First-principles data

rhombohedral AlBeON [R3m], temperature: 300, grain: 20
functional: Boltzmann equation in r2SCAN
mean phonon Γ/ω at 300 K (r2SCAN BTE): 11.64 %

monoclinic scandium iridium selenide ScIrSe$_3$ [P2$_1$/c], nonmagnetic calculation
functional: r2SCAN+rVV10
enthalpy of formation: -1.0 eV per atom

hexagonal rhenium carbide Re$_2$C(10-10) slab [P6$_3$/mmc]
functional: r²SCAN
work function φ: 5.1 eV

Mg2RhSb [F-43m]
functional: r2SCAN+rVV10
density ρ: 6.41 g cm⁻³
energy relative to the most stable decomposition products: 277 meV per atom
cohesive energy E$_c$: 3.34 eV per atom
DOS at E$_F$: 0.20 per eV per atom

orthorhombic Ba$_3$Bi$_4$ intermetallic [Fdd2], temperature: 600, bands: hse06
functional: Boltzmann transport at a constant relaxation time (r2SCAN's bands fitted to HSE06's, with spin-orbit coupling)
intrinsic (undoped) thermoelectric power at 600 K: -59 uV/K

tetragonal TiPt$_5$Zn$_2$ intermetallic [P4/mmm]
functional: r²SCAN
bulk elastic modulus: 224 GPa

rhombohedral InCu$_4$B$_6$Se$_6$(10-11) slab [R-3]
functional: r²SCAN
E$_{surf}$: 0.3 J/m2

monoclinic TlSb$_3$S$_5$(1 2 -1) slab [P2$_1$/c]
functional: r2SCAN+rVV10
E$_{surf}$: 0.3 J/m2

cubic perovskite strontium cobaltite [Pm-3m]
functional: r²SCAN
width of the hyperbolic energy window: 0.00 eV
metric chroma (C*): 20
L*: 79
color coordinate a*: -1
CIE 1976 colour parameter b*: 20
lowest plasma energy ħω_p over all polarisations: 4.52 eV

orthorhombic indium(III) nitride [Pbam]
functional: r²SCAN
enthalpy of formation: -0.1 eV per atom
experiment: InN (wurtzite, P63mc): formation enthalpy -0.1 eV/atom

rhombohedral scandium copper nitride Sc$_2$CuN [R-3m]
functional: r²SCAN
G-modulus: 65 GPa
modulus of elasticity in tension: 165 GPa

NbSbO5 [Imma]
functional: HSE
net spin moment: 0.0 Bohr magnetons per atom

tetragonal lutetium platinum bismuth antimonide Lu$_2$Pt$_2$BiSb [I-42d]
functional: r2SCAN+rVV10
density ρ: 12.78 g cm⁻³
energy relative to the most stable decomposition products: 0 meV per atom
cohesive energy E$_c$: 5.66 eV per atom
DOS at E$_F$: 0.01 per eV per atom

tetragonal ScGeTe(0 0 1) slab [P4/nmm]
functional: r²SCAN
work function φ: 5.5 eV

Y3Ta3OsIr4PtSb6 [Pmm2], (100) surface
functional: r²SCAN
remark: may be polar
E$_{surf}$: 1.6 J/m2

tetragonal sodium mercury indium telluride NaHg$_2$InTe$_4$ [I-4]
functional: r²SCAN
bulk elastic modulus: 31 GPa